We ran r²SCAN on intermetallic LuMo5 [P4/mmm] (using the LaMo5 cell parameters) and found that its lowest optical phonon frequency at Γ (imaginary shown as negative) is 50.59 cm^-1.
When intermetallic FeGa [Cmcm] is calculated with HSE06 (remark: not the ground state), the net magnetization is 1.34 μB/atom.
We ran PBEsol on the barium rhodium boride BaRh3B2 [P6/mmm] and found that its atomic volume is 13.7 Å³/atom.
We ran PBEsol on the sodium aluminum selenide NaAlSe2 [I4/mcm] and found that its heat of formation is -1.01 eV/atom.
We ran rev-vdW-DF2 on the titanium iridium germanide Ti2IrGe5 [C222] and found that its electronic DOS in a window of about ±0.2 eV centered on the Fermi energy is 0.508 states/eV per atom.
When the cobalt nitride CoN [F-43m] is calculated with r²SCAN (remark: without LO-TO splitting), the ω_max(Γ) is 643 cm^-1.
When the aluminum nitride AlN [R3m] (under 5 GPa) is calculated with PBEsol, the lowest optical phonon frequency at Γ (imaginary shown as negative) is 136.2 cm^-1, the average lattice thermal conductivity at 300 K is 234.6 W m⁻¹ K⁻¹, the lattice thermal conductivity perpendicular to the c axis at 300 K is 258.4 W m⁻¹ K⁻¹ and the direction-averaged lattice contribution to the thermal conductivity at 300 K with every element isotopically pure is 234.9 W m⁻¹ K⁻¹. As measured, AlN (P63mc) at ambient pressure has a thermal conductivity of 170 W/(m K) (packaging material) and a thermal conductivity of 170 W/(m K) (packaging ceramic).
When intermetallic TaHf2MoCo2 [Fmm2] is calculated with SevenNet-l3i5 (machine-learned potential), the lowest optical phonon frequency at Γ (imaginary shown as negative) is 64.07 cm^-1.
We ran PET-MAD-S 1.6 (machine-learned potential) on Ge2 Si1 Sn3 [Imm2] and found that its compression modulus is 52 GPa.
When the rubidium titanium bromide Rb2TiBr6 [Fm-3m] is calculated with PET-OMAD-S (machine-learned potential), the heat of formation is -1.62 eV/atom. Experiment gives it a formation enthalpy of -1517 kJ/mol, or -1.747 eV/atom.
We ran HISS on intermetallic FeNi4 [I4/m] (remark: doubtful: it relaxed to a cell whose proportions differ from the given one's by over 8%) and found that its atomic volume is 11.8 Å³/atom.
We ran r²SCAN on Ca2HgNAs [P4/mmm] and found that its atomic volume is 20.4 Å³/atom.
When Ca2 Cl1 N1 [P63/mmc] is calculated with PBEsol, the atomic volume is 18.6 Å³/atom.
We ran HISS+SOC on MgCd3Hg2Se6 [P3m1] and found that its computed bandgap is 1.04 eV.
When the thallium bismuth selenide Tl3BiSe3 [R3m] is calculated with TASK, the effective mass of electrons is 0.62 m_e.
We ran SevenNet-l3i5+D3(BJ) (machine-learned potential) on the zinc titanium oxide Zn2TiO4 [Imma] and found that its lowest optical phonon frequency at Γ (imaginary shown as negative) is -67.41 cm^-1.
We ran PBEsol on the scandium titanium phosphide ScTiP2 [R-3m] (under 5 GPa) and found that its atomic volume is 15.8 Å³/atom.
When As2 Mo3 P1 [P-62c] is calculated with HSE06, the electronic DOS in a window of about ±0.4 eV centered on the Fermi energy is 0.325 states/eV per atom, the Voigt–Reuss–Hill shear modulus is 136.1 GPa, the isotropic Young's modulus in the Voigt–Reuss–Hill (VRH) scheme is 339.6 GPa, the maximum zone-centre phonon frequency ω_max of the modelled cell is 381.7 cm^-1, the excess enthalpy over a mechanical mixture of P-6m2 MoP and P-6m2 MoAs is 20.92 meV/atom and the ν (Hill average) is 0.247.
We ran HSE06 on MgRhZn [Imma] and found that its atomic volume is 15.8 Å³/atom.
We ran r²SCAN on Ba2AgCuSb2 [P-6m2] and found that its atomic volume is 30.7 Å³/atom.
When Cs1 F6 Rb1 Te1 [P3] is calculated with SevenNet-l3i5 (machine-learned potential), the atomic volume is 20.1 Å³/atom.
When In3GaTeSe3 [Pm] is calculated with r²SCAN, the heat of formation is -0.54 eV/atom.
When intermetallic Sc2HfRu2 [P-3m1] is calculated with MACE-MPA-0 (machine-learned potential) (remark: without LO-TO splitting), the ω_max(Γ) is 213 cm^-1.
When Cd1 Se3 Te1 Zn3 [Pmm2] is calculated with LDA, the atomic volume is 24.5 Å³/atom.